Compound, Symmetry, Functional, Reflectance (450 nm) [%], Reflectance (550 nm) [%], Reflectance (633 nm) [%], Reflectance (650 nm) [%]
Ba2MgIn4Sn3, P-4m2, DFT (r2SCAN), 61, 58, 60, 60
Ti2WPd, P4/mmm, DFT (r2SCAN), 55, 63, 63, 64
Sc2Ni4Zn5, Fmmm, DFT (r2SCAN), 54, 51, 51, 51
Er2CdGe2, P4/mbm, DFT (r2SCAN), 50, 49, 47, 46
CdBi2, I4122, r2SCAN+rVV10, 67, 65, 63, 62
CaMgPdAg, F-43m, DFT (r2SCAN), 50, 85, 91, 91
TiPd8In2, C2/m, DFT (r2SCAN), 61, 67, 68, 68
La4CO2S, P2/m, DFT (r2SCAN), 17, 18, 30, 31
VW2Mo, Immm, DFT (r2SCAN), 56, 56, 58, 59
Au2GeBi, R3m, DFT (r2SCAN), 73, 75, 74, 74
Ta6W5Ge, Immm, DFT (r2SCAN), 53, 56, 59, 59
HfCuSn2, P4/nmm, DFT (r2SCAN), 52, 54, 54, 53
hR6-CaSi2, -, DFT (r2SCAN), 46, 43, 40, 40
LaRhSi2, P2_1/m, DFT (r2SCAN), 43, 47, 46, 47
Ta2MoMn, Fm-3m, DFT (r2SCAN), 59, 53, 52, 52
TaCu, Pmmn, DFT (r2SCAN), 56, 52, 54, 54
VCrB4, P6/mmm, DFT (r2SCAN), 50, 52, 59, 59
MoZn5Al8, I-4m2, DFT (r2SCAN), 67, 67, 63, 63
CaIrZnGa, C2/m, DFT (r2SCAN), 48, 48, 53, 54
Er2RhSi3, P6_3/mmc, DFT (r2SCAN), 46, 50, 52, 52
Sr2Pt4Al5, Fmmm, DFT (r2SCAN), 54, 54, 56, 57
Sr2Pt3Al5, Ibam, DFT (r2SCAN), 46, 54, 60, 61
YNb2Ru2, I4/mmm, DFT (r2SCAN), 51, 48, 50, 50
Sr2AgIn7, P-4m2, DFT (r2SCAN), 66, 59, 61, 61
Sr2NiPtZn6, Fm-3m, DFT (r2SCAN), 48, 38, 42, 41
Y4Sb2PTe, P2/m, r2SCAN+rVV10, 34, 34, 34, 34
Cu6Zn8Al, R-3, DFT (r2SCAN), 49, 69, 66, 68
FeRh4ZnGa2, P4/mmm, DFT (r2SCAN), 54, 55, 54, 53
CaY2Ag2, P4/mbm, DFT (r2SCAN), 45, 60, 65, 65
FeRh4AgGa2, P4/mmm, DFT (r2SCAN), 55, 57, 58, 59
Ag6Au2Zn, C2/m, DFT (r2SCAN), 71, 83, 88, 88
Rb2NaMnBr6, Fm-3m, r2SCAN+U+rVV10, 11, 7, 5, 4